| compound | case | method | remark | initial-state O 1s binding-energy shift (relative to its element's mean in the defect-free film) [eV] | initial-state O 1s binding-energy shift (relative to the same atom without the defect) [eV] |
|---|---|---|---|---|---|
| InGaZnO4 (amorphous, quench rate = 270 K/ps) | O atom (bonded to 1 Ga and 2 Zn; 3.97 Å from the defect) at an O vacancy (charge 0; the missing O was bonded to 1 In, 1 Ga and 2 Zn; nearest metals Zn at 1.8 Å, Ga at 1.9 Å, In at 2.0 Å, Zn at 2.5 Å and Zn at 3.7 Å) | DFT (r2SCAN) | not checked against measurements; a learned potential made the glass; with the core hole its sign may differ | -0.12 | -0.05 |